DFT results

Calculations on Be4ZnTe5 [No. 166] with OFR2 yield a DOS near EF (about ±0.2 eV) of 0.333 states/eV per atom. Calculations on CdZn2BiSb [No. 164] with DFT (LDA) yield a DOS near EF (about ±0.2 eV) of 0.348 states/eV per atom. Calculations on Fe3Si2 [R-3m] (-2.25% biaxial strain in the (0001) plane) with DFT-r2SCAN yield a DOS near EF (about ±0.2 eV) of 0.519 states/eV per atom, a spin polarisation near the Fermi level of -14.97 % and a maximum spin magnetic moment on a single atom of 2.148 Bohr magnetons. Calculations on Co2TiSi2 [No. 139] with MS1 yield a DOS near EF (about ±0.2 eV) of 0.458 states/eV per atom. Calculations on V5Mn4Cu [P4/mmm] (at 3 GPa) with v2-sregTM yield a DOS near EF (about ±0.2 eV) of 0.537 states/eV per atom. With DFT-PBEsol, we obtain for Li2CaZrAs4 [No. 99] (+0.75% biaxial strain in the (110) plane) a DOS near EF (about ±0.2 eV) of 0.335 states/eV per atom, a strain energy of 0.768 meV atom⁻¹ and an average in-plane stress (σxx + σyy)/2 (tensile > 0) of 0.939 GPa. Calculations on VCd3 [No. 221] with BEEF-vdW (remark: not the ground state) yield a DOS near EF (about ±0.2 eV) of 0.808 states/eV per atom, a mean carrier speed at the Fermi energy of 4.126 10⁵ m/s, a spin polarisation near the Fermi level of 28.33 % and a maximum spin magnetic moment on a single atom of 2.655 Bohr magnetons. With OFR2, we obtain for FeTi2Ga2 [No. 127] (+1.5% biaxial strain in the (001) plane) a DOS near EF (about ±0.2 eV) of 0.613 states/eV per atom, a spin polarisation near the Fermi level of 5.98 % and a maximum spin magnetic moment on a single atom of 2.031 Bohr magnetons. Calculations on PtRuNi2Al4 [No. 38] with DFT-r2SCAN yield a DOS near EF (about ±0.2 eV) of 0.421 states/eV per atom. Calculations on Ca2MnBiO6 [No. 12] with DFT-r2SCAN yield a DOS near EF (about ±0.2 eV) of 0.187 states/eV per atom, a spin polarisation near the Fermi level of 4.20 % and a maximum spin magnetic moment on a single atom of 2.931 Bohr magnetons. Calculations on NiPSiO [No. 26] with vdW-DF2 yield a DOS near EF (about ±0.2 eV) of 0.302 states/eV per atom. Calculations on Zn7Ni [No. 225] with DFT (LDA) yield a DOS near EF (about ±0.2 eV) of 0.262 states/eV per atom. With DFT-PBEsol, we obtain for BaCuTe2 [P4/nmm] (+1% biaxial strain in the (001) plane, other dimensions held) a DOS near EF (about ±0.2 eV) of 0.240 states/eV per atom, a strain energy of 2.033 meV atom⁻¹ and an average in-plane stress (σxx + σyy)/2 (tensile > 0) of 1.030 GPa. With DFT-r2SCAN, we obtain for VCu3 [No. 194] (remark: not the ground state) a DOS near EF (about ±0.2 eV) of 0.867 states/eV per atom, a spin polarisation near the Fermi level of 43.78 %, a Voigt–Reuss–Hill shear modulus of 49.42 GPa, an aggregate Young's modulus Y (VRH) of 132.2 GPa, a maximum spin magnetic moment on a single atom of 2.046 Bohr magnetons and a total energy with respect to the Fm-3m structure of 4.28 meV atom⁻¹. With DFT (LDA), we obtain for NiAu5Ag2 [No. 139] a DOS near EF (about ±0.2 eV) of 0.398 states/eV per atom. Calculations on W2Co3Ag3 [Amm2] (+2.25% shear strain between [100] and [001]) with DFT-PBEsol yield a DOS near EF (about ±0.2 eV) of 1.024 states/eV per atom, a strain energy of 1.209 meV atom⁻¹ and a shearing stress of 1.194 GPa. With DFT-HSE06, we obtain for Mg2Pd2Ga [No. 71] a DOS near EF (about ±0.2 eV) of 0.294 states/eV per atom. Calculations on Sc2AgZn [No. 63] with DFT-HSE06 yield a DOS near EF (about ±0.2 eV) of 0.459 states/eV per atom. With DFT-HSE06, we obtain for B2 ScP a DOS near EF (about ±0.2 eV) of 0.288 states/eV per atom. With vdW-DF-C09, we obtain for CoAgCu3 [R3m] (-3% biaxial strain in the (0001) plane, other dimensions held) a DOS near EF (about ±0.2 eV) of 0.570 states/eV per atom, a spin polarisation near the Fermi level of -44.91 % and a maximum spin magnetic moment on a single atom of 1.466 Bohr magnetons. With mBEEF, we obtain for Sr2Ca3Ir2 [No. 12] a DOS near EF (about ±0.2 eV) of 0.489 states/eV per atom. With DFT-PBEsol, we obtain for TaVMo [Imma] a DOS near EF (about ±0.2 eV) of 0.470 states/eV per atom. With HSEsol, we obtain for Mn4GeC2As [No. 187] a DOS near EF (about ±0.2 eV) of 0.354 states/eV per atom, a spin polarisation near the Fermi level of 13.73 % and a maximum spin magnetic moment on a single atom of 3.291 Bohr magnetons. With vdW-DF3-opt1, we obtain for Zr2Al3 [No. 63] a DOS near EF (about ±0.2 eV) of 0.388 states/eV per atom. Calculations on ScPt2Zn2 [P4/mmm] with DFT-HSE06 yield a DOS near EF (about ±0.2 eV) of 0.463 states/eV per atom. Calculations on RuPd8 [No. 139] with DFT-HSE06 yield a DOS near EF (about ±0.2 eV) of 0.531 states/eV per atom, a spin polarisation near the Fermi level of -69.69 % and a maximum spin magnetic moment on a single atom of 2.857 Bohr magnetons. Calculations on Sc3PtCu2Al3 [No. 189] with MS-B86bl yield a DOS near EF (about ±0.2 eV) of 0.562 states/eV per atom. With DFT-PBEsol, we obtain for ScNiCr2O6 [No. 146] (-2.4% uniaxial strain along [11-20]) a DOS near EF (about ±0.2 eV) of 0.490 states/eV per atom, a spin polarisation near the Fermi level of 99.93 %, a maximum spin magnetic moment on a single atom of 2.424 Bohr magnetons, a strain energy of 3.899 meV atom⁻¹ and a uniaxial stress (tension positive) of -5.188 GPa. With DFT-HSE06, we obtain for BaRuN3 [Pmc21] a DOS near EF (about ±0.2 eV) of 0.157 states/eV per atom. With OFR2, we obtain for delafossite PdCoO2 [R-3m] (-2% uniaxial strain along [0001]) a DOS near EF (about ±0.2 eV) of 0.133 states/eV per atom. Calculations on Pt [Im-3m] with PBEsol+SOC yield a DOS near EF (about ±0.2 eV) of 0.986 states/eV per atom. Calculations on UAs [No. 194] (started as NiAs type) with r2SCAN+SOC yield a DOS near EF (about ±0.2 eV) of 1.265 states/eV per atom, a maximum spin magnetic moment on a single atom of 2.318 Bohr magnetons and a largest absolute orbital contribution to an atom's magnetic moment of 1.338 Bohr magnetons. When UAs (NaCl type, Fm-3m) is measured, the ordered moment is 1.9 μB (for U, type f1 magnetic phase, neutron diffraction).